FeVTe3 (P21/m); r2SCAN+rVV10; Vzz(Fe) -6.83 ×10²¹ V/m²; asymmetry parameter of the electric field gradient at Fe 0.20; Vzz(V) 3.48 ×10²¹ V/m²; asymmetry parameter of the electric field gradient at V 0.59; size of the V NMR quadrupolar coupling CQ 4.38 MHz; maximum vanadium nuclear quadrupole resonance (NQR) frequency 0.904 MHz